ωB97M-V without VV10//ωB97X-D3(BJ) predicts that gaseous AlPhCl (name: chloro(phenyl)aluminium) has a net dipole moment of 2.25 D.
ωB97X-D3(BJ) predicts that gaseous Hf(OC6H5)(N(CH3)2)2Cp has a net dipole moment of 1.77 D.
scalar-relativistic r2SCAN predicts that an isolated system of one neutral rhodium atom and one neutral tantalum atom (lowest electronic state found, positive if the Ta end is positive) has a dipole moment with the atoms 0.8 Å apart of 0.77 D, a dipole moment with the atoms 0.9 Å apart of 2.12 D, a dipole moment with the atoms 1 Å apart of 1.73 D, a dipole moment with the atoms 1.1 Å apart of 1.50 D, a dipole moment with the atoms 1.2 Å apart of 1.21 D and a dipole moment with the atoms 1.3 Å apart of 0.59 D.
scalar-relativistic r2SCAN predicts that an isolated system of one neutral palladium atom and one neutral tellurium atom (lowest electronic state found, positive if the Te end is positive) has a dipole moment with the atoms 0.8 Å apart of 2.38 D, a dipole moment with the atoms 0.9 Å apart of 2.54 D, a dipole moment with the atoms 1 Å apart of 1.46 D, a dipole moment with the atoms 1.1 Å apart of -0.50 D, a dipole moment with the atoms 1.2 Å apart of -1.05 D and a dipole moment with the atoms 1.3 Å apart of 0.00 D.
scalar-relativistic r2SCAN predicts that an isolated system of one neutral potassium atom and one neutral osmium atom (lowest electronic state found, positive if the Os end is positive) has a dipole moment with the atoms 0.3 Å apart of 1.37 D, a dipole moment with the atoms 0.35 Å apart of 1.75 D, a dipole moment with the atoms 0.4 Å apart of 1.73 D, a dipole moment with the atoms 0.45 Å apart of 1.35 D, a dipole moment with the atoms 0.5 Å apart of 0.56 D and a dipole moment with the atoms 0.6 Å apart of -0.38 D.
scalar-relativistic r2SCAN gives an isolated pair of neutral Be and Nb atoms (lowest electronic state found, positive if the Nb end is positive) a dipole moment with the atoms 0.35 Å apart of 0.55 D, a dipole moment with the atoms 0.4 Å apart of 0.56 D, a dipole moment with the atoms 0.45 Å apart of 1.61 D, a dipole moment with the atoms 0.5 Å apart of 1.95 D, a dipole moment with the atoms 0.6 Å apart of 2.65 D and a dipole moment with the atoms 0.7 Å apart of 3.21 D.
scalar-relativistic r2SCAN gives an isolated system of one neutral silicon atom and one neutral thallium atom (lowest electronic state found, positive if the Tl end is positive) a dipole moment with the atoms 0.6 Å apart of -0.77 D, a dipole moment with the atoms 0.7 Å apart of 0.04 D, a dipole moment with the atoms 0.8 Å apart of 1.86 D, a dipole moment with the atoms 0.9 Å apart of 1.17 D, a dipole moment with the atoms 1 Å apart of -0.11 D and a dipole moment with the atoms 1.1 Å apart of 0.22 D.
PBE0-D3(BJ) predicts that gaseous [AlCl2(OtBu)]2 has a permanent electric dipole moment of 0.00 D, a highest occupied molecular orbital eigenvalue, ε_HOMO of -8.71 eV, a calculated E_LUMO − E_HOMO of 8.24 eV, an E_ZPE of 689.3 kJ mol⁻¹, a S°(298 K) of 629 J/(mol K) and a harmonic wavenumber of the most intense infrared absorption of 924 cm^-1.
rev-vdW-DF2 gives gaseous W2Br8S2 (from the crystal with space group P21/c, 2 formula units per primitive cell) a permanent electric dipole moment (μ) of 0.00 D, a lowest harmonic vibrational frequency of 29 cm^-1, a mean r(W–S) of 2.101 Å and a mean r(W–Br) of 2.621 Å.
PBE0-D3(BJ) gives gaseous ZnMe(CH2SiMe3) a permanent electric dipole moment of 0.34 D, a highest occupied molecular orbital eigenvalue, ε_HOMO of -6.99 eV, a calculated E_LUMO − E_HOMO of 6.59 eV, an E_ZPE of 452.0 kJ mol⁻¹, a S°(298 K) of 472 J/(mol K) and a harmonic wavenumber of the most intense infrared absorption of 870 cm^-1.
PBE0-D3(BJ) predicts that gaseous AlH2(OEt) has a permanent electric dipole moment of 0.91 D, a highest occupied molecular orbital eigenvalue, ε_HOMO of -8.04 eV, a calculated E_LUMO − E_HOMO of 6.99 eV, an E_ZPE of 219.9 kJ mol⁻¹, a S°(298 K) of 329 J/(mol K) and a harmonic wavenumber of the most intense infrared absorption of 780 cm^-1.
ωB97M-V without VV10//ωB97X-D3(BJ) gives gaseous BiO (name: bismuth monoxide) a net dipole moment of 4.27 D.
PBE0-D3(BJ) gives gaseous MnI2 a permanent electric dipole moment of 0.01 D, a highest occupied molecular orbital eigenvalue, ε_HOMO of -7.57 eV, a calculated E_LUMO − E_HOMO of 4.65 eV, an E_ZPE of 3.5 kJ mol⁻¹, a S°(298 K) of 326 J/(mol K) and a harmonic wavenumber of the most intense infrared absorption of 338 cm^-1.
scalar-relativistic r2SCAN predicts that an isolated system of one neutral neon atom and one neutral yttrium atom (lowest electronic state found, positive if the Y end is positive) has a dipole moment with the atoms 1.8 Å apart of -1.96 D, a dipole moment with the atoms 2 Å apart of -2.31 D, a dipole moment with the atoms 2.2 Å apart of -1.74 D, a dipole moment with the atoms 2.4 Å apart of -1.53 D, a dipole moment with the atoms 2.6 Å apart of -1.30 D and a dipole moment with the atoms 2.8 Å apart of -1.05 D.
ωB97M-V without VV10//ωB97X-D3(BJ) gives gaseous GeCl4(NH3) (name: amminetetrachlorogermanium) a net dipole moment of 5.58 D.
PBE0-D3(BJ) gives gaseous WPhCl5 a permanent electric dipole moment of 3.22 D, a highest occupied molecular orbital eigenvalue, ε_HOMO of -7.64 eV, a calculated E_LUMO − E_HOMO of 2.94 eV, an E_ZPE of 254.7 kJ mol⁻¹, a S°(298 K) of 515 J/(mol K) and a harmonic wavenumber of the most intense infrared absorption of 372 cm^-1.
scalar-relativistic r2SCAN gives an isolated system of one neutral nitrogen atom and one neutral iodine atom (lowest electronic state found, positive if the I end is positive) a dipole moment with the atoms 0.5 Å apart of 2.60 D, a dipole moment with the atoms 0.6 Å apart of -1.19 D, a dipole moment with the atoms 0.7 Å apart of -1.95 D, a dipole moment with the atoms 0.8 Å apart of -2.28 D, a dipole moment with the atoms 0.9 Å apart of -1.84 D and a dipole moment with the atoms 1 Å apart of 0.27 D.
scalar-relativistic r2SCAN gives an isolated system of one neutral krypton atom and one neutral gold atom (lowest electronic state found, positive if the Au end is positive) a dipole moment with the atoms 2.4 Å apart of -2.37 D, a dipole moment with the atoms 2.6 Å apart of -1.93 D, a dipole moment with the atoms 2.8 Å apart of -1.48 D and a dipole moment with the atoms 3 Å apart of -1.07 D.
scalar-relativistic r2SCAN predicts that an isolated system of one neutral argon atom and one neutral antimony atom (lowest electronic state found, positive if the Sb end is positive) has a dipole moment with the atoms 2 Å apart of -3.53 D, a dipole moment with the atoms 2.2 Å apart of -2.93 D, a dipole moment with the atoms 2.4 Å apart of -2.36 D, a dipole moment with the atoms 2.6 Å apart of -1.75 D, a dipole moment with the atoms 2.8 Å apart of -1.25 D and a dipole moment with the atoms 3 Å apart of -0.87 D.
ωB97M-V without VV10//ωB97X-D3(BJ) gives gaseous GaMe(O2CH) (name: (formato)(methyl)gallium) a net dipole moment of 0.47 D.
ωB97X-V gives gaseous RuH(dmbd)(NH2)(CO)2 (dmbd: 2,3-dimethylbutadiene) (remark: a species has a lower, rearranged form) a net dipole moment of 3.31 D.
ωB97M-V without VV10//ωB97X-D3(BJ) predicts that gaseous W(tBu)Cl5 (name: (tert-butyl)pentachlorotungsten) has a net dipole moment of 3.59 D.
PBE0-D3(BJ) gives gaseous Si(tBu)(OMe)3 a permanent electric dipole moment of 1.63 D, a highest occupied molecular orbital eigenvalue, ε_HOMO of -7.54 eV, a calculated E_LUMO − E_HOMO of 7.32 eV, an E_ZPE of 657.7 kJ mol⁻¹, a S°(298 K) of 535 J/(mol K) and a harmonic wavenumber of the most intense infrared absorption of 1218 cm^-1.
PBE0-D3(BJ) predicts that gaseous VOF3 has a permanent electric dipole moment of 0.31 D, a highest occupied molecular orbital eigenvalue, ε_HOMO of -11.42 eV, a calculated E_LUMO − E_HOMO of 7.45 eV, an E_ZPE of 29.2 kJ mol⁻¹, a S°(298 K) of 308 J/(mol K) and a harmonic wavenumber of the most intense infrared absorption of 824 cm^-1.